DFT results

| formula | symmetry | theory | result |
|---|---|---|---|
| Bi₅GaLa₈ | I4̄ | DFT (r2SCAN) | Curie temperature 167 K; mean-field critical temperature 241 K; Weiss temperature θ_W 241 K; energy span of the magnon dispersion 416 meV |
| MgMn₄Ti₅ | P4/mmm | DFT (r2SCAN) | Curie temperature 585 K; energy span of the magnon dispersion 415 meV |